Simulation summary

[EAM (force field)] Fe₂CoAu(110) slab [Pmmm, No. 47], thickness t = 8.5 Å: surface energy = 1.43 J/m2
[PET-MAD-S 1.6 (machine-learned potential)] Y₄CdAs₄S(11-20) slab [R3m, No. 160], thickness t = 9.0 Å: surface energy = 0.71 J/m2